| Formula | Symmetry | Case | Method | Result | lab value |
|---|---|---|---|---|---|
| tetragonal Pt5CuGa2 | I4/mmm, No. 139 | spin-paired calculation | r2SCAN meta-GGA | density 16.85 g/cm³; cohesive energy per atom 5.23 eV/atom; DOS at E_F 0.383 per eV per atom | - |
| Hf5Ni4Rh2As6 | Cm | - | r2SCAN meta-GGA | density 9.82 g/cm³; E_hull (compound itself excluded from the hull) 54 meV atom⁻¹; cohesive energy per atom 5.45 eV/atom | - |
| NiGeP2 | Immm | - | GGA-PBE | density 5.02 g/cm³; E_hull (compound itself excluded from the hull) 118 meV atom⁻¹; cohesive energy per atom 4.05 eV/atom; DOS at E_F 0.35 per eV per atom | - |
| tetragonal TiMnAs | P4/nmm, No. 129 | - | r2SCAN meta-GGA | density 6.81 g/cm³; cohesive energy per atom 4.32 eV/atom; DOS at E_F 0.407 per eV per atom | - |
| monoclinic CsKPtP2 | Pc, No. 7 | - | r2SCAN meta-GGA | density 3.84 g/cm³; E_hull (compound itself excluded from the hull) 119 meV atom⁻¹; cohesive energy per atom 3.37 eV/atom; DOS at E_F 0.57 per eV per atom | - |
| tetragonal NaRh4As3 | P4/mmm, No. 123 | spin-paired calculation | r2SCAN meta-GGA | density 8.19 g/cm³; cohesive energy per atom 4.51 eV/atom; DOS at E_F 0.24 per eV per atom | - |
| tetragonal BiPdO2Br | P4mm, No. 99 | spin-paired calculation | r2SCAN+rVV10 | density 7.10 g/cm³; cohesive energy per atom 3.64 eV/atom | - |
| tetragonal ThSiO4 | I41/amd, No. 141 | - | r2SCAN+rVV10 | density 6.70 g/cm³; E_hull (compound itself excluded from the hull) -17 meV atom⁻¹; cohesive energy per atom 7.43 eV/atom | density = 6630 kg/m³ (thorite) |
| cubic MnFe2Au | Fm-3m, No. 225 | - | r2SCAN meta-GGA | density 10.58 g/cm³; cohesive energy per atom 3.77 eV/atom; DOS at E_F 0.683 per eV per atom | - |
| cerussite (PbCO3) | - | - | r2SCAN meta-GGA | density 6.58 g/cm³; E_hull (compound itself excluded from the hull) -75 meV atom⁻¹; cohesive energy per atom 5.28 eV/atom | density = 6.6 g/cm³ (cerussite, average for mineral), cohesive energy = 2358.3 kJ/mol (298.15 K, atomisation enthalpy at 298 K) |
| cubic GdPt6Pb | Fm-3m, No. 225 | - | r2SCAN meta-GGA | density 18.40 g/cm³; E_hull (compound itself excluded from the hull) 98 meV atom⁻¹; cohesive energy per atom 5.65 eV/atom; DOS at E_F 0.42 per eV per atom | - |
| hexagonal LaNi3B2 | P6/mmm, No. 191 | - | GGA-PBE | density 7.80 g/cm³; E_hull (compound itself excluded from the hull) 147 meV atom⁻¹; cohesive energy per atom 5.48 eV/atom; DOS at E_F 0.90 per eV per atom | - |
| rhombohedral CaPb(CN2)2 | R-3m, No. 166 | - | r2SCAN+rVV10 | density 4.34 g/cm³; E_hull (compound itself excluded from the hull) 61 meV atom⁻¹; cohesive energy per atom 5.46 eV/atom | - |
| perovskite RbCaH3 | - | - | r2SCAN meta-GGA | density 2.32 g/cm³; E_hull (compound itself excluded from the hull) 9 meV atom⁻¹; cohesive energy per atom 2.46 eV/atom | - |
| BaCuF4 | Cmc21 | - | GGA-PBE | density 5.02 g/cm³; E_hull (compound itself excluded from the hull) 25 meV atom⁻¹; cohesive energy per atom 4.38 eV/atom; DOS at E_F 0.30 per eV per atom | - |
| Fe(OH)Cl2·H2O | P21 | - | r2SCAN+rVV10 | density 2.53 g/cm³; E_hull (compound itself excluded from the hull) 16 meV atom⁻¹; cohesive energy per atom 3.69 eV/atom | - |
| tetragonal ordered SmMg5.5Zn1.5 | P4/mmm, No. 123 | - | r2SCAN meta-GGA | density 3.60 g/cm³; E_hull (compound itself excluded from the hull) 69 meV atom⁻¹; DOS at E_F 0.49 per eV per atom | - |
| trigonal KPb3(B3O6)(SO4)2 | P3, No. 143 | - | r2SCAN+rVV10 | density 4.85 g/cm³; E_hull (compound itself excluded from the hull) 129 meV atom⁻¹; cohesive energy per atom 5.16 eV/atom | - |
| rhombohedral GaAlO3 | R3c, No. 161 | - | r2SCAN meta-GGA | density 5.32 g/cm³; E_hull (compound itself excluded from the hull) 14 meV atom⁻¹; cohesive energy per atom 5.67 eV/atom | - |
| orthorhombic CsCo2Te2 | Cmmm, No. 65 | - | r2SCAN meta-GGA | density 6.02 g/cm³; E_hull (compound itself excluded from the hull) 93 meV atom⁻¹; cohesive energy per atom 3.33 eV/atom | - |
| monoclinic Na2ZnO2 | P21/c, No. 14 | - | r2SCAN meta-GGA | density 3.55 g/cm³; E_hull (compound itself excluded from the hull) 23 meV atom⁻¹; cohesive energy per atom 3.38 eV/atom | - |
| orthorhombic Mn2TiO4 | Fddd, No. 70 | - | r2SCAN+U | density 4.25 g/cm³; E_hull (compound itself excluded from the hull) 129 meV atom⁻¹ | Mn2TiO4 (β, cubic spinel, Fd-3m): density = 4.49 g/cm³ (X-ray density) |
| rhombohedral LiHoS2 | R-3m, No. 166 | - | r2SCAN+rVV10 | density 4.94 g/cm³; E_hull (compound itself excluded from the hull) -63 meV atom⁻¹ | - |
| monoclinic MnF3 | P2/c, No. 13 | - | r2SCAN+U+rVV10 | density 4.31 g/cm³ | MnF3 (triclinic, distorted rhombohedral, P-1): density = 3.66 g/cm³ (powder, X-ray diffraction) |
| monoclinic Mn2O(PO4) | C2/c, No. 15 | - | r2SCAN+rVV10 | density 4.04 g/cm³; cohesive energy per atom 5.38 eV/atom | - |
| rhombohedral RbTlBr2 | R-3m, No. 166 | - | r2SCAN+rVV10 | density 4.91 g/cm³; E_hull (compound itself excluded from the hull) 23 meV atom⁻¹; cohesive energy per atom 2.98 eV/atom | - |
| trigonal Mn4NCl5 | P31m, No. 157 | - | r2SCAN+U | density 2.95 g/cm³; E_hull (compound itself excluded from the hull) 66 meV atom⁻¹ | - |
| La3SnSe3 | C2 | - | r2SCAN+rVV10 | density 6.53 g/cm³; cohesive energy per atom 5.43 eV/atom | - |
| monoclinic P2Te3 | Cm, No. 8 | - | r2SCAN+rVV10 | density 5.17 g/cm³; E_hull (compound itself excluded from the hull) 169 meV atom⁻¹; cohesive energy per atom 2.75 eV/atom | - |
| tetragonal EuFe2Si2 | I4/mmm, No. 139 | - | r2SCAN meta-GGA | density 6.57 g/cm³; cohesive energy per atom 4.55 eV/atom; DOS at E_F 0.75 per eV per atom | - |
| monoclinic C2NS2Br3 | P21/m, No. 11 | - | r2SCAN+D4 | density 2.69 g/cm³; E_hull (compound itself excluded from the hull) 293 meV atom⁻¹ | - |
| monoclinic Li8Hg3S7 | C2/m, No. 12 | - | r2SCAN meta-GGA | density 4.27 g/cm³; E_hull (compound itself excluded from the hull) 21 meV atom⁻¹; cohesive energy per atom 2.99 eV/atom | - |